[r2SCAN] ScHfFe6 in P-6m2: calculated bandgap = 0.00 eV
[r2SCAN] tetragonal CoKO2 in I-42d, no. 122: bulk modulus = 62 GPa
[r2SCAN] (001)-oriented monoclinic Ta2TiO7 surface in C2/m, no. 12: γ_surf = 0.59 J/m^2
[G₀W₀@HSE06] CuMn(CO3)2 in C2/m: smallest same-spin direct gap from G0W0 on top of HSE06 = 4.28 eV, CBM exchange splitting (G0W0, HSE06 starting point) = 2.47 eV, HSE06+G0W0 band gap = 4.16 eV, energy separation between spin-up and spin-down valence band maxima from one-shot GW on HSE06 = 0.74 eV